| crystal | space group | system | method | remark | result |
|---|---|---|---|---|---|
| Hf$_3$Si$_3$N$_8$ | #174 | - | r2SCANh | - | computed VBM–CBM gap 3.39 eV |
| TiWO$_4$(100) | #113 | d$_{slab}$ = 9.6 Å | PET-OMat-S (machine-learned potential) | - | surface energy 1.14 J/m^2 |
| ordered HfSn$_{0.5}$Si$_{0.5}$O$_4$ | #119 | - | HSE03 | - | computed VBM–CBM gap 4.83 eV |
| TiSiGe(001) | #13 | d$_{slab}$ = 9.0 Å | DFT-PBE | doubtful: it includes the strain energy of another functional's geometry | surface energy 1.58 J/m^2 |
| SrCaZnWO$_6$ | #7 | - | RPBE | doubtful: it includes the strain energy of another functional's geometry | formation energy from the elements -2.21 eV/atom |
| ordered Sc$_{0.5}$In$_{0.25}$Ga$_{0.25}$N | #139 | cadmium substitutional on gallium, on 1 of 4 sublattice sites | SevenNet-0 (machine-learned potential) | - | substitution energy 1.36 eV |
| CdO | Fm-3m | (001) surface, 7.0 Å film | revPBE+D3(BJ) | - | DOS within ~0.2 eV of E$_F$ 0.051 states/eV per atom |
| Be$_3$La$_2$As$_2$P$_2$ | #38 | - | SCAN | doubtful: it includes the strain energy of another functional's geometry | formation energy from the elements -0.77 eV/atom |
| In$_2$AlP$_3$(010) | #9 | d$_{slab}$ = 18.2 Å | PET-OMAD-S (machine-learned potential) | - | surface energy 0.83 J/m^2 |
| ordered Hg$_{0.5}$Zn$_{0.5}$S$_{0.5}$Se$_{0.5}$(11$\bar{2}$0) | #156 | d$_{slab}$ = 6.1 Å | HSE06@PBE | - | VBM depth below vacuum 6.52 eV |
| NaAgCl2 | P4/mmm | Se substituting for Cl (next to 4 Ag and 2 Na), 1 in 16 | DFT-PBEsol | - | substitution energy 1.75 eV |
| CaMgGe$_2$Si$_2$ | #160 | - | DFT-r2SCAN | doubtful: it includes the strain energy of another functional's geometry | formation energy from the elements -0.21 eV/atom |